Computed values

compound & symmetry & case & expt. & theory & result \\
\hline
Y4PtO16P3 & P1 & - & - & r2SCAN meta-GGA & mass density 5.27 g/cm³; energy relative to competing phases 156 meV/atom; E_coh per atom 6.06 eV/atom \\
NbS3-I & P-1 & - & density 4.143 g/cm³ (distorted ZrSe3 type) & r2SCAN meta-GGA & mass density 3.92 g/cm³; energy relative to competing phases 17 meV/atom; E_coh per atom 4.75 eV/atom \\
NiCaAs & I4_1md & - & - & r2SCAN meta-GGA & mass density 5.06 g/cm³; energy relative to competing phases 6 meV/atom; E_coh per atom 4.10 eV/atom; total DOS at the Fermi energy 0.47 per eV per atom \\
TaInSr2O6 & I4/m & - & - & r2SCAN meta-GGA & mass density 7.01 g/cm³; energy relative to competing phases 7 meV/atom; E_coh per atom 6.05 eV/atom \\
Ba3Cr2S6 & R-3c & - & - & r2SCAN meta-GGA & mass density 4.48 g/cm³; energy relative to competing phases 26 meV/atom; E_coh per atom 4.60 eV/atom \\
Zn3BeSe4 & I-42m & - & - & r2SCAN+rVV10 & mass density 5.16 g/cm³; energy relative to competing phases 9 meV/atom; E_coh per atom 3.32 eV/atom \\
In2Pd3Zr & P-3m1 & - & - & r2SCAN+rVV10 & mass density 10.10 g/cm³; energy relative to competing phases 17 meV/atom; E_coh per atom 4.77 eV/atom; total DOS at the Fermi energy 0.51 per eV per atom \\
Zr7VMo8O32 & C2 & - & - & r2SCAN+U & mass density 6.50 g/cm³; energy relative to competing phases 62 meV/atom \\
Ba3TiO5 & I4/mcm & - & - & r2SCAN+rVV10 & mass density 5.74 g/cm³; energy relative to competing phases -8 meV/atom; E_coh per atom 6.11 eV/atom \\
ScB3O6 & C2 & - & - & r2SCAN meta-GGA & mass density 2.51 g/cm³; energy relative to competing phases 42 meV/atom; E_coh per atom 6.84 eV/atom \\
Sm3AlO6 & R-3 & - & - & r2SCAN meta-GGA & mass density 6.82 g/cm³; energy relative to competing phases 100 meV/atom \\
ZnIrNb & F-43m & - & - & r2SCAN meta-GGA & mass density 10.73 g/cm³; energy relative to competing phases 288 meV/atom; E_coh per atom 5.20 eV/atom; total DOS at the Fermi energy 1.21 per eV per atom \\
Cd3Ti3O & Fd-3m & - & - & DFT (PBEsol) & mass density 7.46 g/cm³; energy relative to competing phases 167 meV/atom; total DOS at the Fermi energy 0.76 per eV per atom \\
Fe3GaSi2 & P4/mmm & - & - & r2SCAN meta-GGA & mass density 7.65 g/cm³; energy relative to competing phases 80 meV/atom; E_coh per atom 4.51 eV/atom; total DOS at the Fermi energy 0.39 per eV per atom \\
Ga7ScMg8Ag16F56 & C2/m & - & - & r2SCAN meta-GGA & mass density 5.11 g/cm³; energy relative to competing phases 1 meV/atom; E_coh per atom 4.12 eV/atom \\
TaScC & Pmmn & - & - & r2SCAN meta-GGA & mass density 8.53 g/cm³; energy relative to competing phases 6 meV/atom; E_coh per atom 7.17 eV/atom; total DOS at the Fermi energy 0.30 per eV per atom \\
ZrSrO3 & Cmcm & - & ZrSrO3 (Pnma): density 5.45 g/cm³ & r2SCAN meta-GGA & mass density 5.41 g/cm³; energy relative to competing phases 7 meV/atom; E_coh per atom 6.77 eV/atom \\
scheelite ThGeO4 & - & - & density 8.05 g/cm³ (scheelite (α), X-ray density) & r2SCAN meta-GGA & mass density 7.97 g/cm³; energy relative to competing phases -4 meV/atom; E_coh per atom 6.51 eV/atom \\
ordered Cd0.75Zn0.25Se & I-42m & - & - & r2SCAN+rVV10 & mass density 5.57 g/cm³; energy relative to competing phases 4 meV/atom; E_coh per atom 2.80 eV/atom \\
Ba7BiNb4V4O24 & P1 & - & - & HSE06 hybrid DFT & mass density 6.67 g/cm³; energy relative to competing phases 52 meV/atom \\
InHf & P4/mmm & - & - & r2SCAN meta-GGA & mass density 11.41 g/cm³; energy relative to competing phases -19 meV/atom; E_coh per atom 4.64 eV/atom; total DOS at the Fermi energy 0.53 per eV per atom \\
InTbGe2O7 & C2 & - & - & r2SCAN meta-GGA & mass density 5.96 g/cm³; energy relative to competing phases 9 meV/atom \\
Zr3Te2S4 & P3m1 & - & - & HSE06+D3 & mass density 5.15 g/cm³; energy relative to competing phases 39 meV/atom \\
NiSc3Si3 & C2/m & - & - & r2SCAN+rVV10 & mass density 3.98 g/cm³; energy relative to competing phases -1 meV/atom; E_coh per atom 5.47 eV/atom; total DOS at the Fermi energy 0.46 per eV per atom \\
normal spinel TiMg2O4 & Fd-3m & without spin polarization & TiMg2O4 (cubic, Fd-3m): density 3520 kg/m³ & r2SCAN meta-GGA & mass density 3.62 g/cm³; E_coh per atom 5.95 eV/atom \\
ordered Mg0.25Zn0.75S & Pmn2_1 & - & - & r2SCAN meta-GGA & mass density 3.56 g/cm³; energy relative to competing phases 15 meV/atom; E_coh per atom 3.37 eV/atom \\
Zn3Sr4Ge & Pmm2 & - & - & r2SCAN meta-GGA & mass density 4.17 g/cm³; energy relative to competing phases 48 meV/atom; E_coh per atom 2.27 eV/atom; total DOS at the Fermi energy 0.63 per eV per atom \\
MnSrNa3N3 & R-3 & - & - & r2SCAN meta-GGA & mass density 3.54 g/cm³; energy relative to competing phases 123 meV/atom; E_coh per atom 3.20 eV/atom \\
Rh6LaSb4 & P-6m2 & - & - & r2SCAN meta-GGA & mass density 10.17 g/cm³; energy relative to competing phases -7 meV/atom; E_coh per atom 4.91 eV/atom; total DOS at the Fermi energy 0.52 per eV per atom \\
high-temperature Ru2Ge3 & - & - & Ru2Ge3 (orthorhombic Ru2Ge3 type, Pbcn): density 9.23 g/cm³ (X-ray density) & r2SCAN+rVV10 & mass density 9.22 g/cm³; energy relative to competing phases 7 meV/atom; E_coh per atom 5.45 eV/atom \\
VNb8Ca7F48 & P-1 & - & - & r2SCAN meta-GGA & mass density 3.01 g/cm³; energy relative to competing phases 29 meV/atom; E_coh per atom 5.33 eV/atom \\
Mg & Fm-3m & - & Mg (P63/mmc): density 1.74 g/cm³ (cast), cohesive energy 35.6 kcal/mol (heat of atomisation) & r2SCAN meta-GGA & mass density 1.78 g/cm³; E_coh per atom 1.69 eV/atom; total DOS at the Fermi energy 0.431 per eV per atom \\